Calculated properties

When hexagonal ScNiSi in P-62m is calculated with PBEsol, the lowest q = 0 optical phonon frequency ν_opt (minus sign if imaginary) is 178.0 1/cm, the ρab (phonon-limited, 300 K) is 31.07 uOhm cm, the phonon-induced electrical resistivity in the c direction at 300 K is 19.08 uOhm cm, the EPC constant λ is 0.233 and the mean free path le of conduction electrons at 300 K is 8.954 nm.